First-principles data

r²SCAN gives C2/m β-Ga<sub>2</sub>O<sub>3</sub> with 8.33% Sb-for-Ga substitution (3.2×10²¹ dopants per cm³) (periodic array of neutral dopants, site beside 6 O, at the undoped r2SCAN lattice, a competing form, moved to the site beside 4 O, site symmetry 1) (remark: not checked against measurements) an energy relative to the preferred form with site symmetry m of 0.45 eV, an avg. NN bond length at the Sb atom of 2.063 Å, a length of the shortest bond to antimony of 1.996 Å, a max. Sb NN distance of 2.165 Å and a displacement of the Sb atom from its ideal lattice site of 0.36 Å. r²SCAN gives C2/m β-Ga<sub>2</sub>O<sub>3</sub> with 2.78% F-for-O substitution (1.6×10²¹ dopants per cm³) (periodic array of neutral dopants, site beside 3 Ga (1 of them tetrahedral), at the undoped r2SCAN lattice, lowest competing form, moved to the site beside 4 Ga, site symmetry m) (remark: not checked against measurements) an energy relative to the preferred form with site symmetry m of 0.22 eV, an avg. NN bond length at the F atom of 2.177 Å, a length of the shortest bond to fluorine of 1.945 Å, a max. F NN distance of 2.286 Å and a displacement of the F atom from its ideal lattice site of 0.16 Å. r²SCAN predicts that heavily nitrogen-doped 4H-SiC (P6_3mc) with 1.56% silicon-site substitution (7.6×10²⁰ cm⁻³) (periodic array of neutral dopants, site beside 4 C (quasi-cubic), at the undoped r2SCAN lattice, third-lowest competing form, site symmetry 3m) (remark: not checked against measurements) has an energy relative to the preferred form with site symmetry m of 0.45 eV, an avg. NN bond length at the N atom of 1.770 Å, a length of the shortest bond to nitrogen of 1.716 Å, a max. N NN distance of 1.788 Å, a displacement of the N atom from its ideal lattice site of 0.03 Å and a total magnetization per dopant atom of 0.70 Bohr magnetons. r²SCAN gives 4H-SiC (P63mc) with Te on 2.08% of the C sites (1.0×10²¹ cm⁻³) (periodic array of neutral dopants, site beside 4 Si (hexagonal), at the undoped r2SCAN lattice, lowest competing form, moved to the site beside 4 Si (quasi-cubic), site symmetry m) (remark: not checked against measurements) an energy relative to the preferred form with site symmetry m of 0.23 eV, an avg. NN bond length at the Te atom of 2.393 Å, a length of the shortest bond to tellurium of 2.354 Å, a max. Te NN distance of 2.509 Å and a displacement of the Te atom from its ideal lattice site of 0.15 Å.